{"compound": "LaAuSn", "space_group": "P63mc", "method": "r²SCAN", "average Bader volume of La [Å3]": 22.9, "average Bader volume of Au [Å3]": 28.6, "average Bader volume of Sn [Å3]": 27.6}
{"compound": "orthorhombic Ga3ZrLa", "space_group": "Cmcm", "method": "r²SCAN", "average Bader volume of La [Å3]": 22.7, "average Bader volume of Zr [Å3]": 18.2, "average Bader volume of Ga [Å3]": 22.9}
{"compound": "monoclinic Ga3Ti2Zr4C3", "space_group": "C2/c", "method": "r²SCAN", "average Bader volume of Zr [Å3]": 13.9, "average Bader volume of Ti [Å3]": 9.8, "average Bader volume of Ga [Å3]": 23.6, "average Bader volume of C [Å3]": 14.2}
{"compound": "Zr3Co2Ga4", "space_group": "C2/m", "method": "r²SCAN", "average Bader volume of Zr [Å3]": 15.2, "average Bader volume of Co [Å3]": 15.0, "average Bader volume of Ga [Å3]": 18.8}
{"compound": "orthorhombic IrNbTi2", "space_group": "Ama2", "method": "r²SCAN", "average Bader volume of Ti [Å3]": 10.9, "average Bader volume of Nb [Å3]": 16.3, "average Bader volume of Ir [Å3]": 26.2}
{"compound": "hexagonal Ga2CaP2", "space_group": "P6_3/mmc", "method": "r²SCAN", "average Bader volume of Ca [Å3]": 13.5, "average Bader volume of Ga [Å3]": 17.5, "average Bader volume of P [Å3]": 28.1}
{"compound": "monoclinic PtRh3Ni", "space_group": "C2/m", "method": "r²SCAN", "average Bader volume of Ni [Å3]": 10.3, "average Bader volume of Rh [Å3]": 13.7, "average Bader volume of Pt [Å3]": 16.1}
{"compound": "V4InC2P", "space_group": "P-6m2", "method": "r²SCAN", "average Bader volume of V [Å3]": 9.1, "average Bader volume of In [Å3]": 21.9, "average Bader volume of C [Å3]": 11.2, "average Bader volume of P [Å3]": 16.2}
{"compound": "orthorhombic ordered Zr1.5Ti1.5Au", "space_group": "Pmm2", "method": "r²SCAN", "average Bader volume of Zr [Å3]": 17.0, "average Bader volume of Ti [Å3]": 13.9, "average Bader volume of Au [Å3]": 28.9}
{"compound": "monoclinic IrNi2Te6", "space_group": "C2/m", "method": "r2SCAN+rVV10", "average Bader volume of Ni [Å3]": 12.7, "average Bader volume of Ir [Å3]": 19.9, "average Bader volume of Te [Å3]": 27.4}
{"compound": "Mg3RuPd2In3", "space_group": "P-62m", "method": "r²SCAN", "average Bader volume of Mg [Å3]": 6.4, "average Bader volume of Ru [Å3]": 23.7, "average Bader volume of Pd [Å3]": 27.8, "average Bader volume of In [Å3]": 22.7}
{"compound": "Eu2Si2O7", "space_group": "Pnma", "method": "r²SCAN", "average Bader volume of Eu [Å3]": 15.2, "average Bader volume of Si [Å3]": 2.8, "average Bader volume of O [Å3]": 16.0}
{"compound": "BaRhP", "space_group": "P213", "method": "r²SCAN", "average Bader volume of Ba [Å3]": 25.4, "average Bader volume of Rh [Å3]": 21.9, "average Bader volume of P [Å3]": 21.4}
{"compound": "orthorhombic NbBaTlS4", "space_group": "Pnma", "method": "r2SCAN+rVV10", "average Bader volume of Tl [Å3]": 32.1, "average Bader volume of Ba [Å3]": 26.6, "average Bader volume of Nb [Å3]": 13.9, "average Bader volume of S [Å3]": 31.8}
{"compound": "tetragonal V2YLuO8", "space_group": "I-4m2", "method": "r²SCAN", "average Bader volume of Lu [Å3]": 11.5, "average Bader volume of Y [Å3]": 11.9, "average Bader volume of V [Å3]": 7.4, "average Bader volume of O [Å3]": 14.8}
{"compound": "tetragonal Zn5NiSc", "space_group": "P4/mmm", "method": "r²SCAN", "average Bader volume of Sc [Å3]": 11.0, "average Bader volume of Ni [Å3]": 14.5, "average Bader volume of Zn [Å3]": 16.6}